Computed values

When Ruddlesden-Popper-type Ca₅Ti₄O₁₃ (stress-free, space group Cmc21, the ideal Ruddlesden-Popper cell's axes a ≤ b, single domain at 0 K and fixed strain) is calculated with r²SCAN+rVV10 with PBEsol's Born charges and ε∞ (remark: this method missed its lab check; functionals disagree over twofold along one direction; the cell is polar, so this may be a frozen ferroelectric's response), the static dielectric constant along a is 238, the b-axis static dielectric constant is 238 and the static dielectric tensor component ε_cc is 41.8.